Calculated properties

| formula | symmetry | system | method | remark | result |
|---|---|---|---|---|---|
| LaScAl2O6 | P4/mmm, #123 | shear strain of +1.5% between the [100] and [001] directions | LDA | - | directionally averaged hole effective mass (harmonic mean) 0.745 mₑ |
| V2PdCu | P4/mmm, #123 | - | AM05 | - | lowest Γ-point phonon frequency excluding acoustic modes (imaginary reported as negative) 134.7 1/cm |
| V5TaSiC3 | P3m1, #156 | - | r²SCAN | - | ΔHf -0.30 eV atom⁻¹ |
| SrAl6Zn4 | P-6m2, #187 | - | HSE | - | computed E_gap 0.00 eV |
| ordered CuIn0.25Ga0.25Al0.5S2 | Amm2, #38 | - | SCAN | doubtful: it includes the strain energy of another functional's geometry | ΔHf -0.82 eV atom⁻¹ |
| Cr3VAl4 | P4/mmm, #123 | - | PET-OMat-S (machine-learned potential) | - | lowest Γ-point phonon frequency excluding acoustic modes (imaginary reported as negative) 121.4 1/cm |
| ScPtAuCu | Pmmm, #47 | - | HSE12s | - | mean density of states in a window of roughly ±0.2 eV centred on EF 0.394 states/eV per atom; average band velocity magnitude at EF 6.214 10⁵ m/s |
| Tb2O3 | P-3m1 | - | GGA-PBEsol | - | net spin moment 2.40 μB/atom |
| Cr2Ru | Fd-3m, #227 | at 4.5 GPa | r²SCAN | - | a-axis length 6.574 Å; ρ 9.588 g/cc; average nearest-neighbor distance 2.458 Å; shortest bond length from Ru to its first coordination sphere 2.725 Å; maximum first-shell bond length around ruthenium 2.847 Å; relative volume change -1.472 % |
| EuFCl | P4/nmm, #129 | under uniaxial strain of +2% in the [001] direction, other dimensions fixed | r²SCANh | - | net spin moment 2.33 μB/atom |
| W4PtS10 | C2/m | - | rev-vdW-DF2 | - | ΔHf -0.71 eV atom⁻¹ |
| HfTiP | P-62m, #189 | +1% [11-20] uniaxial strain | GGA-PBEsol | - | reflectance at 589 nm 58.67 %; refractive index at 589 nm 2.708; refractive index at 193 nm 2.119; optical extinction coefficient at a wavelength of 193 nm 2.109 |
| ordered GeTe0.5S1.5 | C2, #5 | - | HSE | - | a-axis length 10.76 Å; b 5.787 Å; c-axis length 6.161 Å; ρ 3.689 g/cc; average nearest-neighbor distance 2.287 Å; angle β between the conventional lattice vectors a and c 120.0 deg |
| W2MoSe4Te2 | P3m1, #156 | - | rev-vdW-DF2 | - | volume per atom 22.8 Å^3/atom |
| Li2CdGeSe2Te2 | Fmm2, #42 | - | OFR2 | doubtful | directionally averaged hole effective mass (harmonic mean) 0.772 mₑ |
| Ca2Rh | Pnma, #62 | - | optB88-vdW | - | volume per atom 24.8 Å^3/atom |